Computed values

formula, symmetry, system, theory, remark, result
trigonal ordered In₀.₅Ga₀.₅O, P3m1, "ultrathin sheet, layer count 4", LDA, doubtful, work function 4.7 eV
trigonal HgCd₂S₂Se, P3m1, "Cd-site Cu (next to 1 S and 3 Se), 1 of 8 replaced", PBE, "doubtful: the moment doesn't fit the electron count, so bands are partly filled on this k-mesh", net spin moment of the cell 0.521 μB; largest spin moment on one atom 0.156 μB
orthorhombic ordered Zn₀.₂₅Cd₀.₇₅Te₀.₅Se₀.₅, Cmm2, -, WC, -, calculated band gap 0.5 eV
monoclinic ordered In₀.₂Ga₀.₄Al₀.₄Sb, Cm, -, PET-OMat-S (machine-learned potential), -, shear modulus (Hill average) 24.95 GPa; Young's modulus (Hill average) 62.81 GPa; highest zone-centre vibration of the computed cell 301.5 cm⁻¹; energy of mixing from In3Al2Sb5 and Ga3Al2Sb5 in the Imm2 structure 4.645 meV/atom; Poisson's ratio (Hill average) 0.259; Vickers hardness (empirical estimate) 3.768 GPa